Simulation summary

| Crystal | Space group | System | Functional | Remark | Result | lab value |
|---|---|---|---|---|---|---|
| Li | Im-3m | - | r2SCAN | - | longitudinal speed of sound 5.90 km/s; transverse speed of sound 2.88 km/s; Debye temperature 312 K | longitudinal speed of sound 6030 m/s (bcc, 293 K), transverse speed of sound 2820 m/s (β (bcc, A2)), Debye temperature 344 K (calorimetric, limit T to 0 K) |
| 1L-GaGeTe/1L-SnS | - | - | r2SCAN+rVV10 | - | interface dipole -0.077 eV | - |
| Np3O8 | Cmmm | - | r2SCAN | - | magnetic moment 0.00 μB/atom | - |
| HfCo4As2 | P42/mnm | - | r2SCAN + spin-orbit coupling | - | orbital moments (spins along [1 −1 0], Co) 0.073 μB | - |
| alpha-V2C | - | - | r2SCAN0 | - | formation energy -0.63 eV/atom | V2C (phase not stated): formation enthalpy -147.5 kJ/mol (298 K) |
| BaS (100) with a BaAu2O4 (112) overlayer | - | - | r2SCAN+rVV10 | - | work of separation 1.20 J/m² | - |
| Ag3SiP7 | P21/m | - | r2SCAN + spin-orbit coupling | The undoped crystal's own electrons and holes change the coefficient by 10 μV/K or more up to 10¹⁸ per cm³ at 600 K and up to 10¹⁹ at 900 K, and the second set's often at heavier doping and lower temperature too. Those values hang on the gap, and on giving electrons and holes the same relaxation time. r2SCAN usually makes a gap too narrow. HSE06 gives these bands a gap of 0.96 eV | undoped Seebeck coefficient (best conducting, 300 K) 55 μV/K | - |
| PuRh2Au | P4/mmm, no. 123 | - | r2SCAN | - | field gradient's asymmetry (Rh) 0.48; field gradient Vzz (Au) -17.0 ×10²¹ V/m²; field gradient's asymmetry (Au) 0.00; quadrupole coupling size (Au) 225 MHz; highest NQR line (Au) 112 MHz | - |
| Sc4MnRh5 | P4/mmm, no. 123 | - | r2SCAN + spin-orbit coupling | - | orbital moments (spins along c, Mn) 0.012 μB; orbital moments (spins along a, Mn) 0.013 μB | - |
| La6RuIr | R-3 | - | r2SCAN | - | field gradient Vzz (Ir) 0.64 ×10²¹ V/m²; field gradient's asymmetry (Ir) 0.00; quadrupole coupling size (Ir) 12.7 MHz; highest NQR line (Ir) 6.33 MHz | - |
| Cr2MnRuN | Amm2, no. 38 | - | r2SCAN + spin-orbit coupling | - | magnetic anisotropy constant 1.77 MJ/m³ | - |
| CaZrGeO5 | P-1, no. 2 | neutral Zr vacancy, 1b lattice site, (x, y, z) = (0, 0, 0.5), Zr-rich chemical potential limit | r2SCAN | - | formation energy 16.21 eV | - |
| Ga4AlSb5 | R3m, no. 160 | p-type carriers | HSE06 + spin-orbit coupling | - | highest power factor over relaxation time (900 K) 26 ×10¹⁰ W/(m K² s) | - |
| Fe3Pd4Pt | Pmma, no. 51 | - | r2SCAN + spin-orbit coupling | - | magnetic anisotropy constant 0.14 MJ/m³; magnetic anisotropy energy 0.032 meV per magnetic atom; magnetic anisotropy field 0.30 T; magnetic hardness parameter 0.36; bound on the energy product 205 kJ/m³ | - |
| Hg2PuO5 | C2/c, no. 15 | - | r2SCAN | - | field gradient Vzz (Hg) -47.9 ×10²¹ V/m²; field gradient's asymmetry (Hg) 0.35; quadrupole coupling size (Hg) 448 MHz; highest NQR line (Hg) 229 MHz | - |
| C | Fd-3m | P on C's site next to P on C's site | HSE06 | P_C–P_C(-1) is lower with its parts further apart | net spin moment (charge -1) 1 μB | - |